Computed values

## Fe3NiSbAs7 (space group Pm)
AM05 results
remark: doubtful: it includes the strain energy of another functional's geometry
energy of mixing ΔE_mix (reference states: Fe₃NiSb₈ and Fe₃NiAs₈, both in space group P2/m): 28.79 meV per atom